Calculated properties

- hydroxylated monoclinic HfO2(-111), with 2.3 terminal OH and 2.3 bridging OH per nm², surface O atom (bonded to Hf, and to Hf of the adsorbate; accepting an H bond from O; level with the adsorbate-free surface's top heavy atom) beside the adsorbed product of the step O-Hf(NEtMe)3* → O-Hf(NEtMe)(NMeCHMe)* + HNEtMe (earlier: Hf(NEtMe)4 binds at O-H and loses NEtMe as HNEtMe), coverage 0.76 per nm²: r²SCAN on r²SCAN+rVV10 geometries (remark: the product may have lower forms) ground-state partial charge on O from Bader analysis -1.24 e, Bader charge of O with the core hole (hole charge included) -0.75 e
- native-oxide model for ruthenium consisting of a disordered RuO2 layer on Ru(0001) with 3.8 OH per square nanometre, reaction OH* + BuPO3H2 → O2P(OH)Bu* + H2O (BuPO3H2 = butylphosphonic acid), A = 1.57 nm², P = 10 Pa: transition-state theory on optB88-vdW//r²SCAN+rVV10 (remark: r2SCAN+rVV10 missed its lab check on sticking probabilities; a lower, reacted state exists; its electronic state is in doubt; no saddle was found; one patch of a glass that a learned potential made; the path is probably at a poor site; with estimated vibrations) common logarithm of the net per-site reaction rate in s⁻¹ at 150 °C, competition from other reactions ignored 1.4, common logarithm of the net per-site reaction rate in s⁻¹ at 250 °C, competition from other reactions ignored 4.0, common logarithm of the net per-site reaction rate in s⁻¹ at 350 °C, competition from other reactions ignored 4.2, common logarithm of the net per-site reaction rate in s⁻¹ at 450 °C, competition from other reactions ignored 4.2
- hydroxyl-covered (0001) face of alpha-Al2O3 with 15.3 bridged OH groups/nm², band of the C-C stretch of CH bonded to two C and Hf (mixed with the C-C stretch of CH bonded to two C; bend of CH bonded to two C and Hf; the 3rd highest in wavenumber of 4 such; one mode per cell) at the reacting site after the step O-H* + Hf(MeCp)2Me(OMe) → O-Hf(MeCp)2(OMe)* + CH4, 1.4 nm² per periodic cell: rev-vdW-DF2 (remark: not checked against measurements; the product may have lower forms) IR intensity per cell from the dynamic dipole normal to the surface 0.5 km/mol
- tetragonal (P42/nmc) Hf0.25Zr0.75O2 with Y on 12.5% of the cation sites and compensating vacancies on 3.12% of the O sites, stress-free, one quasi-random Zr21Hf7Y4O62 cell: PBEsol (remark: not checked against measurements; the tetragonal cell is distorted, and is tetragonal only on average) pseudocubic lattice parameter, shortest axis 5.110 angstrom, intermediate pseudo-cubic cell parameter 5.112 angstrom, largest pseudocubic lattice parameter 5.134 angstrom
- gaseous Ir(acac)(cod), name: (acetylacetonato)(1,5-cyclooctadiene)iridium: ωB97M-V//ωB97X-D3(BJ) energy change on structural relaxation of the cation after vertical ionization -0.15 eV
- bare NiSi(010), in the setting Pnma, whose b is the shortest axis, Cl atom (bonded to Mo, and to Si of the surface) of intact adsorbed MoO2Cl2, coverage 0.89 per nm²: PBEsol ΔSCF on r²SCAN+rVV10 geometries (remark: not checked against measurements; the thin slab distorts; the surface is metastable, as it has a lower form) BE(Cl 2p3/2) + Φ(adsorbate-free surface) − BE(Cl 2p3/2, Cl bonded to Mo in MoO2Cl2 gas) -2.84 eV
- orthorhombic germanium selenide, phosphorus substituting for germanium (P_Ge): DD-RSH-CAM P–Se nearest-neighbour bond length for charge +1 2.28 angstrom, phosphorus displacement from the lattice site in the +1 charge state 0.41 angstrom, P–Se nearest-neighbour bond length for charge -1 2.28 angstrom, phosphorus displacement from the lattice site in the -1 charge state 0.77 angstrom
- amorphous In-Ga-Zn oxide (In:Ga:Zn = 2:2:1), In atom (with a share of the trapped electrons; neighbours O at 2.18, 2.23, 2.27, 2.29 and 2.42 Å; nearest metal Ga at 2.64 Å; 2.75 Å from the defect) at interstitial H (charge -1; as a hydroxyl; nearest metals Zn at 2.3 Å, Ga at 2.4 Å, Ga at 2.4 Å, In at 2.8 Å and In at 2.9 Å): r²SCAN ΔSCF (remark: not checked against measurements; a learned potential made the glass; it may ionize in a larger cell; metals trap two of the electrons, and in HSE06 such forms are almost never as stable as charge +1; without the cell's charged background, about 0.2 eV higher per unit of positive charge) In 3d core-level binding energy shift relative to the In average in the defect-free film -0.43 eV
- surface reaction CHCO(ads) + O(ads) → CCO(ads) + OH(ads) on Cu(111): RPBE//rev-vdW-DF2 (remark: not checked against measurements) ΔE_rxn (species adsorbed separately) -0.56 eV
- 4H-SiC in P63mc, interstitial H, 4H polytype, charge +1, Cs symmetry, local vibrational mode: the 3rd highest of 3, mostly of atoms other than the defect's H, in a phonon gap: PBEsol at r²SCAN's lattice (remark: its lab check passed, but had no case like this) harmonic vibrational frequency 648 cm⁻¹
- anatase TiO2 in I41/amd, Ge on Ti's site, charge +1, spin 1/2, about Cs symmetry, nucleus: Ti with 6 O at 1.83 to 2.09 Å, 2.09 Å from the atom with the most spin: HSE06 smallest-magnitude principal value of the ⁴⁷Ti hyperfine tensor 2.44 MHz, principal titanium-47 hyperfine parameter of intermediate magnitude 2.98 MHz, principal value of A(⁴⁷Ti) with the largest magnitude 3.02 MHz, a_iso^core(⁴⁷Ti) -1.10 MHz
- Al-for-B substitution in a suspended h-BN monolayer: r²SCAN+rVV10 with spin–orbit coupling (remark: the conduction band edge is a weakly bound state; such values missed their lab check) charge-state transition level (0/-1) under the CBM 1.15 eV
- C6Li in P6/mmm: r2SCAN (remark: not checked against measurements) Li-p fraction of the projected DOS at the Fermi energy 1 %, C-p fraction of the projected DOS at the Fermi energy 99 %
- H3O⁺-mediated Si–N bond hydrolysis in Si(CH3)3–NHSiH3 (SiCN cluster model) in aqueous solution, associative attack at 1 molar etchant, with 3 more water molecules included explicitly: PBE0-D3(BJ)/SMD//B3LYP-D4 (remark: this method missed its lab check; the change with temperature is unreliable; ωB97M-V's Si-N barriers are far below those from measured etch rates) log10 k (Eyring, per bond, k in s⁻¹, 80 °C, 1 M etchant) 5.6, log10 k (Eyring, per bond, k in s⁻¹, 160 °C, 1 M etchant) 5.3
- Ir growth on Ir(111) by thermal ALD with Ir(C2H4)2Cp–HI–H2 cycles, doses: 10 Pa for 2 s then 100 Pa for 10 s then 100 Pa for 10 s, with 5 s purges: a mean-field microkinetic model on optB88-vdW//rev-vdW-DF2 (worse than guessing on published processes) (remark: this model missed its lab check; the model has no sink for the precursor's carbon, so any that stays limits growth; no growth of Ir; that may be false, as this functional puts deposition too far uphill; not yet steady) net per-cycle Ir growth at 100 °C 0.00 atoms/nm²
- GaP (gallium phosphide), antimony substituting for gallium (Sb_Ga), net charge +2 per defect, number density 1 x 10^20/cm^3, scattering by free charge carriers excluded: PBEsol (partly with r²SCAN force constants) + T-matrix and Boltzmann transport (remark: the same calculation in r2SCAN missed its lab check on dopants that give free carriers; the defect's scattering is probably a little low) average rate of phonon scattering by defects at 0.5 THz 0.0082 ns⁻¹, average rate of phonon scattering by defects at 1 THz 0.16 ns⁻¹, average rate of phonon scattering by defects at 1.5 THz 1.2 ns⁻¹, average rate of phonon scattering by defects at 2 THz 7.4 ns⁻¹, average rate of phonon scattering by defects at 3 THz 50 ns⁻¹